Calculated properties

- orthorhombic PaFeSi2 [No. 62]: r²SCAN magnetic moment per atom 0.00 μB per atom
- Nb6MnIn [Pm-3]: r²SCAN magnetic moment per atom 0.06 μB per atom
- tetragonal LaTiIr [No. 129]: r²SCAN magnetic moment per atom 0.00 μB per atom
- L12 FeNi3 [No. 221]: r²SCAN magnetic moment per atom 1.33 μB per atom [observed: saturation moment per atom = 1.2 μB (Cu3Au type, ordered, approximate)]
- La2Ni9In [Cmmm]: r²SCAN magnetic moment per atom 0.15 μB per atom
- rhombohedral CaSc3(BO3)4 [No. 155]: r²SCAN magnetic moment per atom 0.05 μB per atom
- monoclinic V6Mo2Mn [No. 12]: r²SCAN magnetic moment per atom 0.00 μB per atom
- Mg2VAu8 [C2/m]: r²SCAN magnetic moment per atom 0.00 μB per atom
- monoclinic Rb3La2PaSe6 [No. 12]: r²SCAN+rVV10 magnetic moment per atom 0.00 μB per atom
- tetragonal CeCo9Si4 [No. 140]: r²SCAN magnetic moment per atom 0.78 μB per atom
- trigonal RbGeVI6 [No. 149]: r²SCAN+U+rVV10 magnetic moment per atom 0.22 μB per atom
- V12IrAl3 [Pmmm]: r²SCAN magnetic moment per atom 0.00 μB per atom
- BaMn2C2 [I4/mmm]: r²SCAN magnetic moment per atom 0.00 μB per atom
- orthorhombic ZrVB4 [No. 55]: r²SCAN magnetic moment per atom 0.00 μB per atom
- tetragonal Ti3Fe2Pd [No. 123]: r²SCAN magnetic moment per atom 0.00 μB per atom
- TlVAsO6 [C2]: r²SCAN magnetic moment per atom 0.00 μB per atom
- monoclinic Fe3Am(BO3)4 [No. 5]: r²SCAN+U magnetic moment per atom 0.00 μB per atom
- Cu3Nb(PO4)4 [Pm]: r²SCAN magnetic moment per atom 0.08 μB per atom
- MgCoO(PO4) [P-1]: r²SCAN+U magnetic moment per atom 0.00 μB per atom
- FeCo3Al2 [P4/mmm]: r²SCAN magnetic moment per atom 0.87 μB per atom
- monoclinic Na2CdUBr8 [No. 10]: r²SCAN+U magnetic moment per atom 0.17 μB per atom
- tetragonal MgTa2Co2 [No. 127]: r²SCAN magnetic moment per atom 0.00 μB per atom
- trigonal Cs3Sr(BO3)2 [No. 164]: r²SCAN magnetic moment per atom 0.08 μB per atom
- tetragonal Ti5MoPt2 [No. 139]: r²SCAN magnetic moment per atom 0.00 μB per atom
- trigonal SrCaRu2O8 [No. 164]: r²SCAN magnetic moment per atom 0.00 μB per atom
- orthorhombic Ba3Ga8 [No. 71]: r²SCAN magnetic moment per atom 0.00 μB per atom
- rhombohedral Na4La3NpTe8 [No. 166]: r²SCAN+rVV10 magnetic moment per atom 0.25 μB per atom
- ludwigite-type Ni2CrO2(BO3): r²SCAN+U magnetic moment per atom 0.00 μB per atom
- ScTaNi2Pt4 [Pmm2]: r²SCAN magnetic moment per atom 0.00 μB per atom
- tetragonal SrFePdP [No. 129]: r²SCAN magnetic moment per atom 0.00 μB per atom
- tetragonal BiCrWO6 [No. 102]: r²SCAN+U magnetic moment per atom 0.00 μB per atom
- orthorhombic Cu3GeF8 [No. 21]: r²SCAN+U magnetic moment per atom 0.08 μB per atom